At the r2SCAN level, TaNiCo2Cu2 (Imm2) shows a mean Co–neighbor distance (6 nearest neighbors) of 2.329 Å.